a collision-limit estimate on r2SCAN-D4//PBE0-D3(BJ) predicts that the gas-phase reaction Ir(mmp)3 → Ir(mmp)2 + mmp (mmp: 1-methoxy-2-methyl-2-propoxo) (remark: not checked against measurements) has a log10 of the upper-bound first-order rate constant (s⁻¹) in the high-pressure limit at 200 °C of -0.5, a log10 of the upper-bound first-order rate constant (s⁻¹) in the high-pressure limit at 300 °C of 3.4 and a log10 of the upper-bound first-order rate constant (s⁻¹) in the high-pressure limit at 400 °C of 6.1.
rev-vdW-DF2//r2SCAN+rVV10 predicts that the reaction O-H* + O-Hf(NEtMe)3* → (O)2Hf(NEtMe)2* + HNEtMe (later ligand exchange; following O-H* + Hf(NEtMe)4 → O-Hf(NEtMe)3* + HNEtMe; the grafted Hf is bonded to two O of the surface) on amorphous InGaZnO₄ surface with an OH density of 6.9 nm⁻² (periodic surface cell, 1.16 nm²) (remark: not checked against measurements; may be largely strain; one patch of a glass that a learned potential made) has a reaction energy ΔE before by-product desorption, products adsorbed of 0.05 eV.
r²SCAN gives (Y, Ce)-codoped ZrO₂ in the antipolar Pbca structure (6.25% and 3.12% cation substitution, respectively, with compensating vacancies at 1.56% of O sites) (relaxed lattice parameters and positions (zero stress), one Zr₂₉Y₂CeO₆₃ SQS, no configurational averaging) (remark: not checked against measurements) an energy relative to the polar orthorhombic Pca2_1 phase of -3.4 meV per formula unit.
r2SCAN+rVV10 predicts that amorphous Al2O3 with 7.2 F per nm² (remark: one small patch, and a learned potential made the glass; the surface is metastable, as it has a lower form; a thin slab's edges, which may be those of its other face) has a VBM vs. vacuum of -8.39 eV and a conduction band minimum relative to the vacuum level of -3.87 eV.
r²SCAN predicts that a Ga atom (neighbours O at 1.86, 1.88, 1.91, 1.99 and 2.06 Å; nearest metal Ga at 2.95 Å; 4.65 Å from the defect) at an O vacancy (charge +1; the missing O was bonded to 3 Ga; nearest metals Ga at 1.7 Å, Ga at 2.0 Å, Ga at 2.3 Å, Ga at 3.3 Å and Ga at 3.3 Å) in Ga₂O₃ in the amorphous phase (remark: a learned potential made the glass; this form is never the stable one in HSE06) has a s-orbital spin population in the atom's PAW sphere of 0.003 electrons, a p contribution to the atom's net spin in its projector augmented-wave (PAW) sphere of 0.003 electrons and a d-orbital spin population in the atom's PAW sphere of 0.001 electrons.
ωB97M-V/SMD//B3LYP-D4 gives the first transition state in the aqueous cleavage of the Si-O bond of Si(OPO(OH)2)(OSiH3)2-OSiH3 (a cluster model of SiO2) by acid hydrolysis with H3O⁺ (3 further explicit waters, etchant at 1 mol/L, associative path; at this point: Si-O forms) a Wiberg bond index of the Si–O bond to the leaving group of 0.75, a partial charge on the central Si from IAO population analysis of 1.90 e, an IAO charge on the leaving O of -1.00 e and a Wiberg bond order (WBO) of the forming silicon–oxygen bond of 0.25.
r2SCAN+rVV10//rev-vdW-DF2 predicts that the elementary step CH₃OH* → CH₃O* + H* on CO-covered Rh(111) with 9.9 preadsorbed CO per nm² (cell cross-section 1.01 nm^2) (remark: not checked against measurements; the slab's lower magnetic state isn't used) has a reaction energy relative to isolated adsorbed species, without coadsorbate interactions of 0.34 eV.
HSE06 ΔSCF predicts that a Ga atom (bonded to 3 As at 2.39 to 2.42 Å; 3.1 Å from the defect's centre; 6.1 Å into the In0.5Ga0.5As from the interface) at an As vacancy (charge +1; 7.9 Å into the In0.5Ga0.5As from the interface) in a stack of Al₂O₃ film on a cation-terminated (001) In₀.₅Ga₀.₅As substrate (remark: atoms' shifts narrowly missed their lab check; one small model of the interface; the alloy is an ordered stand-in) has a Ga 2p binding energy shift referenced to the average in the interior of defect-free In₀.₅Ga₀.₅As of 0.71 eV.
rev-vdW-DF2 gives BH on Pt(111) (cell cross-section 1.29 nm^2) (remark: the surface itself rearranges; at best metastable in rev-vdW-DF2) an average formation energy per adsorbed species at 21.8 per square nanometre, relative to BH₃ and H₂ in the gas phase of -1.22 eV and an average formation energy per adsorbed species at 22.5 per square nanometre, relative to BH₃ and H₂ in the gas phase of -1.18 eV.
optB88-vdW//rev-vdW-DF2 gives the reaction HCN* → CH* + N* on Al-terminated θ-CuAl2(001) (remark: the same calculation in rev-vdW-DF2 missed its lab check) a TS energy vs. gas-phase reactant of -0.90 eV.
r²SCAN gives an O atom (bonded to 1 In and 4 Zn; 2.91 Å from the defect) at an O vacancy holding one H (charge -1; as H on metal; the missing O was bonded to 1 In and 3 Zn; nearest metals Zn at 2.0 Å, Zn at 2.1 Å, Zn at 2.4 Å, In at 2.5 Å and Zn at 3.1 Å) in amorphous In-Zn oxide (In:Zn = 1:3) (remark: such values missed their lab check; a learned potential made the glass; it may ionize in a larger cell; metals trap two of the electrons, and in HSE06 such forms are almost never as stable as charge +1; includes a lasting rearrangement of the glass) a ¹⁷O NMR quadrupolar coupling parameter C_Q of 1.82 MHz and an EFG asymmetry parameter η of 0.86.
harmonic transition-state theory on r2SCAN+rVV10//rev-vdW-DF2 predicts that the reaction CCCHCHCC* → CCHCHCC* + C* on Mo(111) (remark: the same calculation in rev-vdW-DF2 missed its lab check on barriers) has a log10(k_1/s⁻¹), forward step, T = 200 °C of 0.6, a log10(k_1/s⁻¹), forward step, T = 300 °C of 2.8, a log10(k_1/s⁻¹), forward step, T = 400 °C of 4.4 and a log10 k_b (s⁻¹ per site, unit coverages) at 300 °C of 8.4.
B2GP-PLYP-D3(BJ)//ωB97X-D3(BJ) predicts that gaseous SeH (name: selenium monohydride) has an EA_adiab of 2.06 eV.
a collision-limit estimate on PBE0-D3(BJ) gives the gas-phase reaction AsCl2(NiPr2) → AsCl2 + NiPr2 (remark: not checked against measurements) a log10 of the upper-bound first-order rate constant (s⁻¹) in the high-pressure limit at 200 °C of -6.0, a log10 of the upper-bound first-order rate constant (s⁻¹) in the high-pressure limit at 300 °C of -1.5 and a log10 of the upper-bound first-order rate constant (s⁻¹) in the high-pressure limit at 400 °C of 1.7.
ωB97M-V/SMD//B3LYP-D4 with no outer waters gives aqueous [Ti(C2H5O2)(OH)3] (distorted trigonal bipyramidal, singlet, ligand bound by 1 alcohol O and 1 alcohol OH, protonated at coordinated alcohol O; ligand, in any protonation state: ethylene glycol) a Wiberg bond order from Ti to the ligand's alcohol O of 0.90, a Wiberg bond order from Ti to the ligand's alcohol OH of 0.20, a lowest Wiberg index between titanium and a hydroxo ligand of 0.88 and a highest WBI among the Ti–OH bonds of 0.97.
PBE0-D3(BJ)/SMD//B3LYP-D4 gives the aqueous cleavage of the Sn-O bond of Sn(OH)3-OSn(OH)3 (a cluster model of SnO2) by HF with H3O⁺ (3 further explicit waters, etchant at 1 mol/L, its parts already together, a path on which the metal first binds the new group) (remark: this method missed its lab check; includes the metal's uptake of water; the metal may hold too few waters; forms with a further bridge, which can be much lower, were left out) a G(reactant complex) − G(separated reactants) at 25 °C of -79.3 kJ/mol, a first transition-state free energy referenced to the reactants at infinite separation (tin–fluorine bond formation, 25 °C) of -55.7 kJ/mol, a Gibbs energy with respect to the infinitely separated reactants of the intermediate with the bond intact and a new group other than water coordinated to the metal at 25 °C of -118.6 kJ/mol, a Gibbs free energy change ΔG on going from the separated reactants to the second TS (Sn–O scission) at 25 °C of -77.2 kJ/mol and a Gibbs free energy of the product complex relative to the separated reactants at 25 °C of -93.1 kJ/mol.
HSE06 on r2SCAN geometries predicts that an O atom (bonded to 3 In and 1 Ga at 1.99 to 2.24 Å) in amorphous In-Ga-Zn oxide (In:Ga:Zn = 10:1:1) (defect-free, quenched sample 3) (remark: such values missed their lab check; a learned potential made the glass) has a ¹⁷O NMR quadrupolar coupling parameter C_Q of 1.81 MHz.
r²SCAN gives Te on N's site at the intrinsic stacking fault on (111) in GaN (space group F-43m) (charge +1) a net atomic charge of Te from Bader analysis, site nearest the fault plane of -0.67 e, a nearest-neighbour distance of Te at the site closest to the fault plane of 2.425 Å, a net atomic charge of Te from Bader analysis, far from the fault of -0.65 e and a d_NN(Te) far from the fault of 2.418 Å.
HISS predicts that V_O near the a-Al₂O₃/bixbyite-In₂O₃(001) interface (5.1 Å into the amorphous Al2O3 from interface 2, total charge 0, reaction: the O vacancy + H2 → 2 H on its cations) (remark: one path at one site in one model; not checked against measurements) has an energy of the final state with respect to the neutral site plus free H₂ of -1.12 eV.
RPBE gives HCHO on p(2×2)-O/Ru(0001), 0.25 ML O in hcp hollows (coverage 0.99 × 10¹⁴ cm⁻², molecular state) a shortest C-Ru bond length between adsorbate and surface of 2.16 Å.
r2SCAN+rVV10 predicts that the band of the Ge-O stretch of OH bonded to Ge (4 modes per cell) on dimerized Ge(100)-(2×1) slab with one Ge–OH and one Ge–H bond per dimer (all Ge–OH on the same side of the row) (supercell cross-section 1.3 nm²) has an ω_harm (lowest mode of the band) of 639 cm⁻¹ and a harmonic wavenumber of the highest mode in the band of 657 cm⁻¹.
PBEsol ΔSCF on r2SCAN+rVV10 geometries gives a surface Ir atom (bonded to 9 Ir, and to Zr of the adsorbate; 0.1 Å above the adsorbate-free surface's top heavy atom) beside reacted ZrCp(NMe2)3 (split into C9H17N2Zr (on Ir) and C2H6N (on Ir)) on pristine Ir(111) (surface coverage 0.98 nm⁻²) (remark: its lab check passed, but had no case like this; other products may be lower) an E_B(Ir 4f7/2) (E_F = 0, calibrated to one experimental line) of 60.37 eV and an Ir 4f7/2 binding energy shift relative to the substrate peak of -0.44 eV.
CCSD(T)//ωB97X-D3(BJ) gives the silyl-transfer reaction B(CH₃)₃ + Si₂H₆ → CH₃B(CH₃)SiH₃ + SiH₃CH₃ in the gas phase (remark: not checked against measurements) an enthalpy barrier at 298 K with respect to the free reactants on the singlet potential energy surface of 164.7 kJ/mol.
r²SCAN gives an O atom (bonded to 2 In, 1 Ga and 1 Zn; 3.82 Å from the defect) at an O vacancy holding two H (charge 0; as two H on metals; the missing O was bonded to 4 In; nearest metals In at 1.9 Å, In at 2.4 Å, In at 2.6 Å, In at 3.5 Å and In at 3.6 Å) in a-In–Ga–Zn–O with cation ratio In:Ga:Zn = 2:1:1 (remark: not checked against measurements; a learned potential made the glass; includes a lasting rearrangement of the glass; with the core hole its sign may differ) an initial-state contribution to the O 1s binding energy shift from the average over O atoms in the defect-free film of -0.03 eV and an initial-state oxygen 1s core-electron binding energy minus that of the same atom without the defect of 0.01 eV.
RPBE gives Σ3 [1-10]((11 11 -7)/(-1 -1 17)) asymmetric tilt GB of fcc Cu (remark: not checked against measurements) an interfacial work of separation of 2.05 J m⁻².
r2SCAN+rVV10 predicts that one NO molecule in non-crystalline SiC hydrogenated to 42 at.% H (cell formula Si₄₀C₄₄H₆₀) (static, min.-energy site, 1 cell, d(center–nearest atom) = 2.11 Å in pristine glass, min. contact d(N···H) = 1.88 Å) (remark: the glass is a bond-switching model; the search can miss sites where the gas takes an electron or reacts) has a largest harmonic wavenumber of the guest species with the host immobilized of 1830 cm⁻¹, a 2nd highest guest harmonic frequency in the frozen-host approximation of 270 cm⁻¹, a harmonic wavenumber ν̃ of the 3rd highest guest mode in a rigid glass matrix of 170 cm⁻¹, a harmonic wavenumber ν̃ of the 4th highest guest mode in a rigid glass matrix of 120 cm⁻¹, a harmonic wavenumber ν̃ of the 5th highest guest mode in a rigid glass matrix of 100 cm⁻¹ and a harmonic wavenumber ν̃ of the 6th highest guest mode in a rigid glass matrix of 70 cm⁻¹.
rev-vdW-DF2 predicts that CH₃CHC/β-Mo₂N(001) (mixed Mo/N termination) has a net Bader charge of the adsorbate of -1.04 e, a ΔΦ (after minus before adsorption) at one adsorbate per 1.08 nm² of -0.07 eV and a highest-frequency harmonic mode of the adsorbate of 2984 cm⁻¹.
r²SCAN gives Ce on Ta's site in B-Ta2O5 (space group C2/c) a Bader charge of the Ce atom in charge state +1 of 2.45 e, a Bader charge of the Ce atom in charge state -1 of 2.46 e and a Bader charge of the Ce atom in charge state -2 of 2.24 e.
r2SCAN+rVV10 gives the band of the Si-N stretch of NH2 bonded to Si (mixed with the motion of the slab's own bonds; 3 modes per cell) at the reacting site after the step N-H* + MoF6 → N-MoF5* + HF on β-Si₃N₄(0001) functionalized with NH₂ at 6.0/nm² and NH at 6.0/nm² (supercell cross-section 1.5 nm²) (remark: not checked against measurements; the product may have lower forms) an infrared intensity per cell for polarization perpendicular to the surface of 37 km/mol.
HSE06 predicts that Sc_{B} in boron nitride (space group No. 216) (energetically preferred configuration in each charge state) (remark: not checked against measurements) has a one third of the trace of the isotropic elastic dipole tensor, Tr(P)/3, in the 0 charge state (positive if the defect expands the lattice) of 33.9 eV.
HSE06 on r2SCAN geometries predicts that an O atom (neighbours Ga at 1.90 Å (which has 3 O), Ga at 1.96 Å (5 O), In at 2.13 Å (5 O); 2.66 Å from the defect) at an O vacancy holding two H (charge +1; as H2; the missing O was bonded to 1 In, 2 Ga and 1 Zn; nearest metals Ga at 2.1 Å, Ga at 2.3 Å, In at 2.4 Å, Zn at 2.8 Å and Ga at 3.4 Å) in a-In–Ga–Zn–O with cation ratio In:Ga:Zn = 2:3:1 (remark: a learned potential made the glass; this form is never the stable one in HSE06) has a s-orbital spin population in the atom's PAW sphere of 0.006 electrons and a p contribution to the atom's net spin in its projector augmented-wave (PAW) sphere of 0.047 electrons.
r2SCAN+rVV10 gives monoclinic (P21/c) Hf0.5Zr0.5O2 with Si on 6.25% of the cation sites and uncompensated vacancies on 1.56% of the O sites (stress-free, one quasi-random Hf15Zr15Si2O63 cell) (remark: not checked against measurements) a min(a_pc, b_pc, c_pc) of 5.108 Å, an intermediate axis length of the pseudocubic unit cell of 5.117 Å and a longest pseudocubic lattice constant of 5.338 Å.